Simulation summary

orthorhombic HfZrTi2N4 (Pmmm), ε_biax = +0.8% in the (010) plane
functional: DFT-PBEsol
a-axis lattice constant: 3.133 Å
unit cell dimension b: 4.365 Å
unit-cell parameter c: 6.270 Å
ρ_calc: 8.161 g/cm³
mean nearest-neighbour distance: 2.183 Å
shortest bond length from Zr to its first coordination sphere: 2.182 Å

Fe2IrPd3Ni2 (Pmmm)
functional: optB88-vdW
net spin moment: 1.10 μ_B/atom

orthorhombic TiNbAl2 (Cmmm)
functional: DFT-PBEsol
formation energy: -0.37 eV atom⁻¹

cubic Gd12Co6Pb (Im-3)
functional: PBE+U
largest atomic spin magnetic moment: 7.000 Bohr magnetons